Calculated properties

r²SCAN gives MnCo₂Al₅ (I4/mmm) a net spin moment of 0.2 μ_B/atom.

r²SCAN predicts that Li₂CdTe₂ (P2₁/m) has a cell length a of 4.541 angstrom, a b lattice parameter of 4.510 angstrom, a c lattice constant of 13.45 angstrom, a mass density of 4.601 g cm⁻³, a ⟨dNN⟩ of 2.835 angstrom and a lattice angle β of the conventional cell of 91.97 degrees.

r2SCAN+D3(BJ) gives C3H6N8 (P-1) (at 1 GPa) (remark: without LO-TO splitting) a maximum zone-center phonon frequency (no LO-TO splitting) of 3518 cm^-1.

r²SCAN gives PbHgSeTe (P4mm) a mass density of 8.621 g cm⁻³, a ⟨dNN⟩ of 2.904 angstrom, a cell length a of 4.384 angstrom, a c lattice constant of 12.32 angstrom and an avg. NN distance at the Hg site (6 neighbors) of 3.094 angstrom.